Q: What does r2SCAN give for the (11-20) surface of InGaTe (P3m1) (8.3 Å film)?
A: The surface energy per unit area is 0.30 J m-2.

Task: estimate the r2SCAN result for the (11-20) surface plane of AgInSe$_{2}$ (No. 166) (3.9 Å thick film).
Answer: surface energy per unit area 0.18 J m-2

Task: estimate the r2SCAN result for the (110) surface plane of MgZr$_{3}$Pt$_{2}$PdAl$_{2}$ (No. 38) (5.2 Å thick film).
Answer: surface energy per unit area 1.86 J m-2

Task: estimate the MS-PBEl result for the (101) surface plane of Y$_{2}$SiS (No. 141) (10.1 Å thick film) (remark: doubtful: it includes the strain energy of another functional's geometry).
Answer: surface energy per unit area 1.19 J m-2

Task: estimate the r²SCAN+SOC result for the (10-10) surface plane of rhombohedral BaBiO$_{3}$ (5.3 Å thick film) (remark: doubtful: it includes the strain energy of another functional's geometry).
Answer: surface energy per unit area 0.81 J m-2

Q: What does r²SCAN+SOC give for the (100) surface plane of BaPt$_{2}$GeBi (No. 11) (19.1 Å thick film)?
A: The surface energy per unit area is 0.62 J m-2.

Q: What does PBEsol give for the (100) surface plane of Rb$_{2}$PBr$_{5}$ (No. 107) (7.7 Å thick film)?
A: The surface energy per unit area is 0.09 J m-2.

Q: What does r²SCAN+rVV10 give for the (100) surface plane of FeIr$_{2}$ (No. 12) (9.3 Å thick film) (remark: not the ground state; doubtful: it includes the strain energy of another functional's geometry)?
A: The surface energy per unit area is 3.24 J m-2.

Task: estimate the PBEsol result for the (110) surface plane of MoIr$_{2}$Al (No. 123) (6.0 Å thick film).
Answer: surface energy per unit area 3.08 J m-2

Q: What does r²SCAN+SOC give for the (001) surface of ScW (P4/nmm) (22.5 Å film)?
A: The surface energy per unit area is 0.80 J m-2.

Q: What does LDA+SOC give for the (110) surface plane of V$_{3}$W (No. 225) (10.6 Å thick film)?
A: The surface energy per unit area is 3.02 J m-2.

Q: What does r2SCAN give for the (11-20) surface of Pt2Zn4AlSi (P-6m2) (6.3 Å film)?
A: The surface energy per unit area is 1.32 J m-2.

Q: What does r2SCAN give for the (010) surface plane of GaAlPSb (No. 8) (8.2 Å thick film)?
A: The surface energy per unit area is 0.57 J m-2.

Q: What does r2SCAN give for the (10-10) surface plane of AlGeO$_{3}$ (No. 162) (16.8 Å thick film)?
A: The surface energy per unit area is 1.47 J m-2.

Q: What does PBEsol give for the (100) surface plane of Au$_{13}$Cu$_{2}$ (No. 2) (9.9 Å thick film)?
A: The surface energy per unit area is 1.23 J m-2.

Task: estimate the SevenNet-0 (machine-learned potential) result for the (001) surface plane of BiGaO$_{3}$ (No. 62) (10.8 Å thick film) (remark: doubtful: the cells may differ in a second way, such as a distortion that only some of them made, so their differences needn't come from the stated change).
Answer: surface energy per unit area 0.41 J m-2